formula & space group & functional & remark & energy of mixing from Ag3InTiSe4 and Cu3InTiSe4 in the P-43m structure [meV/atom] \\
\hline
CuAg2InTiSe4 & P-42m & DFT (LDA) & doubtful: the cell and its end members may not have kept one structure & -21.74 \\